{"formula": "Ta4AuIn3", "sg": "P4/mmm, no. 123", "xc": "SevenNet-l3i5 (machine-learned potential)", "single-crystal elastic constant C44 [GPa]": 41.32, "Poisson's ratio (Hill)": 0.426, "speed of sound (longitudinal, polycrystalline) [km/s]": 3.694, "aggregate shear-wave velocity VS [km/s]": 1.327, "Debye characteristic temperature from elastic data [K]": 168.8}